Formula & System & Theory & Remark & Result \\
\hline
methylated a-SiO2 slab modeling SiOCH, bearing 2.8 Si-CH3 groups and 1.4 OH groups per nm² & reaction O-H* + AlH3(NMe3) → O-AlH2(NMe3)* + H2 (AlH3(NMe3) = trihydrido(trimethylamine)aluminium) at a full inhibitor layer of (dimethylamino)trimethylsilane (bound by SiMe3(NMe2) + H* → SiC3H9* + C2H7N; 0.7 per nm²), slab cell with a surface area of 1.45 nm² & r2SCAN+rVV10 & one patch of a glass that a learned potential made; the slab may have a lower form & transition-state Bader charge of the reacting O atom -1.56 e; transition-state Bader charge of the reacting Al atom 2.39 e \\
amorphous Si3N4 with 4.3 NH2 and 4.3 NH per nm² & MoO2Cl2 adsorbed on a full inhibitor layer of octylphosphonic acid (bound by OctPO3H2 + NH2* → PC8H18O3* + NH3; 4.3 per nm²), less one molecule per cell,, 1.16 nm² cell & optB88-vdW//r2SCAN+rVV10 & not checked against measurements; one patch of a glass that a learned potential made; the reference layer relaxed to a lower form; the slab has a lower form & energy of molecular adsorption, with negative values meaning bound -0.66 eV \\
clean (0001) facet of Ru & reaction RuO4 → RuO3* + O* at a full inhibitor layer of 1-octanethiol (bound by OctSH → C8H17S* + ½ H2; 5.7 per nm²), less one molecule per cell,, at a gas pressure of 10 Pa, in a 1.57 nm² simulation cell & transition-state theory on rev-vdW-DF2//r2SCAN+rVV10 & not checked against measurements; from a constrained structure, not a true saddle; the reference layer relaxed to a lower form; with estimated vibrations & log kb (base 10, backward reaction, s⁻¹) at 250 °C 11.7 \\
clean (111) facet of Cu & reaction [C4H3S]* + HfCp(NMe2)3 → NMe2* + [C4H3S]Hf(C5H5)(NMe2)2* (HfCp(NMe2)3 = (cyclopentadienyl)tris(dimethylamido)hafnium) at a full inhibitor layer of thiophene (bound by thiophene → C4H3S* + ½ H2; 4.7 per nm²), at a gas pressure of 10 Pa, in a 1.48 nm² simulation cell & transition-state theory on rev-vdW-DF2//r2SCAN+rVV10 & not checked against measurements; a structure isn't fully relaxed; from a constrained structure, not a true saddle; with estimated vibrations & log10(k/s⁻¹) from the adsorbed state at 250 °C -24.3 \\
wurtzite CoO(0001) with 5.7 bridging OH per nm² (a model of cobalt's native oxide) & reaction O-H* + Ru(cymene)(chd) → O-Ru(chd)(cymene·H)* (Ru(cymene)(chd) = (1,3-cyclohexadiene)(p-cymene)ruthenium), 1.40 nm² cell & r2SCAN+rVV10 & - & d(H–C) of the new bond in the product 1.09 Å; d(Ru–O) of the new bond in the product 2.12 Å \\
clean (110) facet of W & pentakis(dimethylamido)tantalum adsorbed on a full inhibitor layer of aniline (bound by aniline → C6H6N* + ½ H2; 2.7 per nm²), less one molecule per cell,, slab cell with a surface area of 1.48 nm² & r2SCAN+rVV10 & not checked against measurements & energy of molecular adsorption, with negative values meaning bound -1.13 eV \\
(0001)-oriented 4H-SiC whose topmost Si atoms each carry one OH & bis(ethylbenzene)molybdenum adsorbed, slab cell with a surface area of 0.98 nm² & transition-state theory on optB88-vdW//r2SCAN+rVV10 & not checked against measurements; an electron probably moves on adsorption; on the hexagonally stacked one of this polytype's two terraces & Arrhenius activation energy of molecular desorption at 250 °C 1.04 eV; log10 k_des (k_des in s⁻¹) for desorption of the intact molecule at 150 °C 5.7; log10 k_des (k_des in s⁻¹) for desorption of the intact molecule at 250 °C 8.1; log10 k_des (k_des in s⁻¹) for desorption of the intact molecule at 350 °C 9.7; log10 k_des (k_des in s⁻¹) for desorption of the intact molecule at 450 °C 10.8 \\
bare (100) face of TiN & reaction Ru(acac)2(CO)2 → C12H13O6Ru* + H* (by C-H scission, with the H going to the surface's N; Ru(acac)2(CO)2 = bis(acetylacetonato)dicarbonylruthenium) at a full inhibitor layer of bis(dimethylamino)dimethylsilane (bound by SiMe2(NMe2)2 → SiC4H12N* + C2H6N*; 1.1 per nm²), less one molecule per cell,, at a gas pressure of 10 Pa, in a 1.78 nm² simulation cell & transition-state theory on rev-vdW-DF2//r2SCAN+rVV10 & not checked against measurements; with estimated vibrations & Ea(from adsorbed state, 250 °C) in the Arrhenius rate law 1.12 eV; log10(k/s⁻¹) from the adsorbed state at 250 °C 2.3; log kb (base 10, backward reaction, s⁻¹) at 250 °C 12.5; log₁₀ of the forward reaction rate per surface site (s⁻¹) at 250 °C, back reaction ignored 2.3 \\
amorphous HfO2 with 6.7×10¹⁴ OH/cm² & reaction [C4H9S]* + Y(MeCp)3 → MeCp* + [C4H9S]Y(MeCp)2 (Y(MeCp)3 = tris(methylcyclopentadienyl)yttrium) at a full inhibitor layer of butanethiol (bound by BuSH + OH* → C4H9S* + H2O; 3.3 per nm²), slab cell with a surface area of 1.19 nm² & rev-vdW-DF2//r2SCAN+rVV10 & not checked against measurements; one patch of a glass that a learned potential made & overall reaction energy, separated reactants to separated products 1.21 eV \\
hydroxylated (0001) surface of hexagonal La2O3 with 10.0 OH groups per nm² & reaction MoCl5 → MoCl4* + Cl* at a full inhibitor layer of aniline (bound by aniline + OH* → C6H6N* + H2O; 3.3 per nm²), less one molecule per cell,, slab cell with a surface area of 1.20 nm² & HSE06-D3(BJ)//r2SCAN+rVV10 & not checked against measurements; a surface atom is drawn up, over an unknown barrier; from a constrained structure, not a true saddle; other bonds change too; the slab has a lower form; the surface has many forms, and lower ones may exist & apparent barrier (transition state vs. separated reactants) -3.28 eV; change in transition-state energy due to the inhibitor (inhibited − uninhibited, most favorable site on each) 1.34 eV \\
amorphous-like RuO2 layer on Ru(0001) with 3.8 surface OH per nm² (modelling Ru's native oxide) & reaction O-H* + Hf(NMe2)4 → O-Hf(NMe2)3* + HNMe2 (Hf(NMe2)4 = tetrakis(dimethylamido)hafnium) at a full inhibitor layer of pyridine (bound by pyridine → pyridine*; 1.9 per nm²), less one molecule per cell,, at a gas pressure of 10 Pa, in a 1.57 nm² simulation cell & transition-state theory on r2SCAN+rVV10 & not checked against measurements; from a constrained structure, not a true saddle; one patch of a glass that a learned potential made; with estimated vibrations & common logarithm of the net per-site reaction rate in s⁻¹ at 150 °C, competition from other reactions ignored 4.1; common logarithm of the net per-site reaction rate in s⁻¹ at 250 °C, competition from other reactions ignored 4.1; common logarithm of the net per-site reaction rate in s⁻¹ at 350 °C, competition from other reactions ignored 4.0 \\
hydroxylated rutile SnO2(110), with 4.7 terminal OH and 4.7 bridging OH per nm² & Mo(CO)6 adsorbed, 1.29 nm² cell & transition-state theory on optB88-vdW//r2SCAN+rVV10 & not checked against measurements; sensitive to the slab's thickness & log10 k_des (k_des in s⁻¹) for desorption of the intact molecule at 150 °C 11.9; log10 k_des (k_des in s⁻¹) for desorption of the intact molecule at 250 °C 12.8 \\
Si0.5Ge0.5(100) with OH on each dimer's Si and H on its Ge, on alternate sides of the row & full inhibitor layer of (dimethylamino)trimethylsilane (bound by SiMe3(NMe2) + H* → SiC3H9* + C2H7N), surface cell area 1.22 nm², 3.3 molecules nm⁻² & HSE06-D3(BJ)//r2SCAN+rVV10 & r2SCAN+rVV10 missed its lab check on layers' densities and losses & mean per-molecule reaction energy (ΔE) -1.08 eV \\
bare amorphous Al2O3 substrate & HfCl4 adsorbed on a full inhibitor layer of aniline (bound by aniline → C6H6N* + H*; 2.7 per nm²), less one molecule per cell,, slab cell with a surface area of 1.11 nm² & rev-vdW-DF2//r2SCAN+rVV10 & not checked against measurements; one patch of a glass that a learned potential made & energy of molecular adsorption, with negative values meaning bound -1.55 eV \\
bare Co(0001) & reaction CoCp2 → C10H9Co* + H* (by C-H scission; CoCp2 = bis(cyclopentadienyl)cobalt) at a full inhibitor layer of butanethiol (bound by BuSH → C4H9S* + ½ H2; 6.1 per nm²), 1.47 nm² cell, gas at 10 Pa & transition-state theory on rev-vdW-DF2//r2SCAN+rVV10 & not checked against measurements; a surface atom is drawn up, over an unknown barrier; from a constrained structure, not a true saddle; its electronic state is in doubt; with estimated vibrations & log10(k/s⁻¹) from the adsorbed state at 250 °C -42.4 \\
bare (110) face of NiAl & MoCl5 adsorbed on a full inhibitor layer of butanethiol (bound by BuSH → C4H9S* + ½ H2; 6.5 per nm²), less one molecule per cell,, at a gas pressure of 10 Pa, in a 0.92 nm² simulation cell & transition-state theory on rev-vdW-DF2//r2SCAN+rVV10 & not checked against measurements; each molecule is taken to wait as the bound ion; the adsorbed precursor is ionized, so this holds only at about one per cell; the reference layer relaxed to a lower form; with estimated vibrations & base-10 logarithm of the equilibrium fractional coverage of the intact adsorbate at 400 °C, without reactions -3.9 \\
clean (111) facet of Rh & reaction Hf(NMe2)4 → C8H23HfN4* + H* (by C-H scission; Hf(NMe2)4 = tetrakis(dimethylamido)hafnium) at a full inhibitor layer of (dimethylamino)trimethylsilane (bound by SiMe3(NMe2) → SiC5H14N* + ½ H2; 2.0 per nm²), less one molecule per cell,, slab cell with a surface area of 0.99 nm² & optB88-vdW//r2SCAN+rVV10 & not checked against measurements; its electronic state is in doubt; r2SCAN+rVV10's magnetism here may be an artefact & apparent barrier (transition state vs. separated reactants) -0.83 eV; ΔE‡ (from the adsorbed state) 0.51 eV; change in transition-state energy due to the inhibitor (inhibited − uninhibited, most favorable site on each) 1.96 eV; ΔEr for forming the adsorbed products from the non-interacting reactants -1.51 eV \\
amorphous WO3 with 4.1 OH per nm² (a model of tungsten's native oxide), carrying the product of O-H* + Ru(EtCp)(NC4H4) → O-Ru(EtCp)* + pyrrole & reaction Ru(EtCp)* + H2 → RuH(EtCp)* + H* (with that H on an atom that held the fragment), at a gas pressure of 10 Pa, in a 1.46 nm² simulation cell & transition-state theory on optB88-vdW//r2SCAN+rVV10 & not checked against measurements; includes a rearrangement of the surface; one patch of a glass that a learned potential made; the reference surface relaxed to a lower form & Ea(from adsorbed state, 250 °C) in the Arrhenius rate law 1.28 eV; log10(k/s⁻¹) from the adsorbed state at 250 °C 0.8; log₁₀ of the forward reaction rate per surface site (s⁻¹) at 250 °C, back reaction ignored -6.5 \\
clean C54-TiSi2(001) surface & reaction Hf(NMe2)4 → C8H23HfN4* + H* (by C-H scission; Hf(NMe2)4 = tetrakis(dimethylamido)hafnium) at a full inhibitor layer of ethanol (bound by EtOH → C2H5O* + H*; 5.1 per nm²), less one molecule per cell,, slab cell with a surface area of 1.57 nm² & r2SCAN+rVV10 & not checked against measurements; a product has no bond to the surface, and might desorb; the inhibitors move aside, over an unknown barrier; the slab has a lower form & ΔEr for forming the adsorbed products from the non-interacting reactants 0.93 eV \\
amorphous Ta2O5 with 4.7 OH/nm² after O-H* + Mo(C6H6)2 → O-Mo(C6H6)(C6H6·H)* & reaction Mo(C6H6)(C6H6·H)* + H2 → MoH(C6H6)(C6H6·H)* + H* (with that H on an atom that held the fragment), at a gas pressure of 10 Pa, in a 1.27 nm² simulation cell & transition-state theory on ωB97M-V//r2SCAN+rVV10 & not checked against measurements; a lower path may exist; one patch of a glass that a learned potential made; the slab has a lower form; with estimated vibrations & log10(k/s⁻¹) from the adsorbed state at 250 °C -1.2 \\
Si(100)-(2×1), with one H on each dimer atom, carrying the product of Ru(PhEt)(Et-chd) → Ru(PhEt)* + Et-chd & reaction RuH(PhEt)* + H2 → RuH2(PhEt·H)*, at a gas pressure of 10 Pa, in a 1.18 nm² simulation cell & transition-state theory on r2SCAN+rVV10 & not checked against measurements; a lower path may exist; the path runs on past a lower product; the precursor's own reaction is doubtful; the product can fall back, so it assumes a further step that takes 1 s; with estimated vibrations & common logarithm of the net per-site reaction rate in s⁻¹ at 150 °C, competition from other reactions ignored -21.7; common logarithm of the net per-site reaction rate in s⁻¹ at 250 °C, competition from other reactions ignored -19.3; common logarithm of the net per-site reaction rate in s⁻¹ at 350 °C, competition from other reactions ignored -17.8; common logarithm of the net per-site reaction rate in s⁻¹ at 450 °C, competition from other reactions ignored -16.6 \\
clean (110) facet of Mo & reaction [C12H28NSi]* + MoCl5 → Cl* + [C12H28NSi]MoCl4* at a full inhibitor layer of (dimethylamino)dimethyl(octyl)silane (bound by SiMe2(nOct)(NMe2) → SiC12H28N* + ½ H2; 2.6 per nm²), slab cell with a surface area of 1.54 nm² & r2SCAN+rVV10 & not checked against measurements & ΔEr for forming the adsorbed products from the non-interacting reactants -2.06 eV \\
hydroxylated monoclinic ZrO2(-111), with 4.5 bridging OH per nm², carrying the product of O-H* + Ru(EtCp)(NC4H4) → O-Ru(EtCp)* + pyrrole & H2 adsorbed, 1.33 nm² cell & rev-vdW-DF2//r2SCAN+rVV10 & not checked against measurements; the precursor's own reaction is doubtful & energy of molecular adsorption, with negative values meaning bound -0.17 eV \\
bare Cu(111) versus methylated amorphous SiO2 (a model of SiOCH), with 2.8 Si-CH3 and 1.4 OH per nm² & initial uptake of bis(2,4-dimethylpentadienyl)ruthenium with no inhibitor, precursor at 10 Pa & transition-state theory on rev-vdW-DF2//r2SCAN+rVV10 (no better than guessing on published processes) & this method missed its lab check on sticking probabilities; first steps on ideal surfaces, not a film's selectivity; one patch of a glass that a learned potential made; the slab may have a lower form; this approach missed its lab check on selectivity; uptake on Cu(111) may be too high; uptake on SiOCH may be too low & log10 of the Cu(111)/SiOCH uptake rate ratio at 150 °C 3.0; log10 of the Cu(111)/SiOCH uptake rate ratio at 250 °C 2.4; log10 of the Cu(111)/SiOCH uptake rate ratio at 350 °C 2.0 \\